Computed values

Hf2ReB2 [P4/mbm] by PBEsol → net magnetic moment μ 0.0 μ_B/atom
HgCdTeSe [R3m] by r2SCAN → net magnetic moment μ 0.0 μ_B/atom
Ca3Cu5O8 [P4/mmm] by r2SCAN+U (remark: the magnetic order is undecided) → net magnetic moment μ 0.1 μ_B/atom
ScMn2 [Cmcm] by r2SCAN → net magnetic moment μ 0.0 μ_B/atom
IrPt2 [P4/nmm] by r2SCAN+rVV10 → net magnetic moment μ 0.0 μ_B/atom
ZnGa3ON3 [R3m] by r2SCAN → net magnetic moment μ 0.0 μ_B/atom
Pb5Cu2Se6 [P4mm] by HSE06 → net magnetic moment μ 0.0 μ_B/atom
GaAl4As5 [I-4] by r2SCAN+rVV10 → net magnetic moment μ 0.0 μ_B/atom
BaAg4Al [P-6m2] by r2SCAN → net magnetic moment μ 0.0 μ_B/atom
LiFeRhSi3 [P-3m1] by r2SCAN → net magnetic moment μ 0.0 μ_B/atom
CoAl4Si [I4/mcm] by r2SCAN → net magnetic moment μ 0.0 μ_B/atom
Pt2Au2Be [P63/mmc] by r2SCAN → net magnetic moment μ 0.0 μ_B/atom
Ba3LaInP4 [P-43n] by HSE06 → net magnetic moment μ 0.0 μ_B/atom
Lu3Au3Sb4 [I-43d] by r2SCAN → net magnetic moment μ 0.0 μ_B/atom
Nb2Se [P4/nmm] by r2SCAN → net magnetic moment μ 0.0 μ_B/atom
Pb3Sn [P63/mmc] by r2SCAN+rVV10 → net magnetic moment μ 0.0 μ_B/atom
LuS2 [P4/nmm] by r2SCAN+rVV10 → net magnetic moment μ 0.0 μ_B/atom
α-BeCl2 [Ibam] by HSE06+D3 → net magnetic moment μ 0.0 μ_B/atom
ZnHfN2 [R-3m] by r2SCAN → net magnetic moment μ 0.0 μ_B/atom
Cu2HfTe3 [Cc] by HSE06 → net magnetic moment μ 0.0 μ_B/atom
Tl4SrPbTi2S8 [P2] by r2SCAN+rVV10 → net magnetic moment μ 0.0 μ_B/atom
NaAlSbAs3 [Pnma] by r2SCAN+rVV10 → net magnetic moment μ 0.0 μ_B/atom
FrH [Pm-3m] by r2SCAN → net magnetic moment μ 0.0 μ_B/atom
rutile GeO2 [P42/mnm] by B3LYP → net magnetic moment μ 0.0 μ_B/atom